First-principles data

SnSiO₄ (P-42₁m) by rigid-ion Morse (force field) -> K_0 250 GPa
La₂YAlO₆ (Pm) by SevenNet-l3i5 (machine-learned potential) (remark: without LO-TO splitting) -> maximum zone-center phonon frequency (no LO-TO splitting) 680 cm-1
zirconium dioxide (P4₂/nmc), +3% equibiaxial strain in (001), other strain components zero by PBE -> calculated VBM–CBM gap 3.53 eV; vs lab value: unstrained ZrO2 (tetragonal, P42/nmc): band gap 5.8 eV
La₂CoCuSb₄ (P-4m2) by MACE-MPA-0 (machine-learned potential) -> min. optical phonon freq. at Γ (imag. as negative) -41.76 cm-1